Simulation summary

- CV₂, (110) thin film, ~7 Å thick, outermost V replaced by Ti: PBEsol avg. NN distance rNN 1.985 Å, distance between the outermost atomic planes 6.116 Å, minimum distance d_min from a substitution site to any atom in the rest of the slab 2.002 Å
- AcBrFI in R3m, nanosheet, 1-layer slab: rVV10 me* 0.53 m_0
- Fe₂Si in P4/mmm: vdW-DF2 (remark: doubtful: it includes the strain energy of another functional's geometry) enthalpy of formation 0.09 eV/atom; vs observed: Fe2Si (phase not stated): formation enthalpy -77.9 kJ/mol
- CuNi₃Pt₁₂ in P4/mmm: OFR2 (remark: doubtful: it includes the strain energy of another functional's geometry) enthalpy of formation -0.08 eV/atom
- STi in P6̄m2: PBEsol electronic DOS in a window of about ±0.4 eV centered on the Fermi energy 0.318 states/eV per atom
- NNb₃Si in Cmcm, (110) facet, 9.4 Å thin film: r2SCAN work function Φ 3.79 eV
- F₂MnO₈P₂V in P1̄, neutral oxygen-site vacancy (site 1 of 4), supercell of 28 atoms: r2SCAN net spin magnetic moment per cell 10 μB, largest local magnetic moment (spin contribution) 3.419 μB
- C₂Mo₃N₂Nb in P6̄m2: r²SCAN+D3(BJ) electronic DOS in a window of about ±0.4 eV centered on the Fermi energy 0.248 states/eV per atom
- MgO₂Zn in Pmmn, (100) facet, 9.0 Å thin film: HSE06 E_vac − E_VBM 5.87 eV
- BiO₆Ru₂ in P3̄1m, neutral native bismuth interstitial, supercell of 27 atoms: r2SCAN electronic DOS in a window of about ±0.4 eV centered on the Fermi energy 0.602 states/eV per atom
- ε-FeSi in P2₁3, sodium substitutional on iron, 1/16 substitution: r2SCAN (remark: doubtful: the moment doesn't fit the electron count, so bands are partly filled on this k-mesh) net spin magnetic moment per cell 13.64 μB, largest local magnetic moment (spin contribution) 1.891 μB
- KLa₂O₆Ta in C2/m, neutral oxygen-site vacancy (site 4 of 4), supercell of 40 atoms: HSE06 calculated widest DOS gap near the Fermi level EF 3.481 eV, calculated HOMO-LUMO gap 1.673 eV
- C15 Co₂Yb, neutral cobalt antisite on the ytterbium site, 24-atom host supercell, Co-rich regime: AM05 (remark: doubtful: it includes the strain energy of another functional's geometry) defect formation energy 1.29 eV
- FeScZr₂ in Pnma, (110) facet, 7.7 Å thin film: r2SCAN work function Φ 3.05 eV
- CdHg₂Te₅Zn₂ in Cm, neutral mercury-site vacancy (site 1 of 2), 30-atom supercell, elemental reference states: PBEsol (remark: doubtful) defect formation energy 1.41 eV
- In₃NiSi₂Y₃ in P31m, neutral yttrium-site vacancy, supercell of 27 atoms: r²SCAN+SOC electronic DOS in a window of about ±0.4 eV centered on the Fermi energy 0.414 states/eV per atom